Simulation summary

compound	symmetry	method	density of states within about 0.4 eV of the Fermi level [states/eV per atom]
PtSeTe	P3m1, No. 156	rev-vdW-DF2	0.326
ordered TiSi<sub>0.5</sub>Ge<sub>0.5</sub>	Pmmm, No. 47	LAK	0.533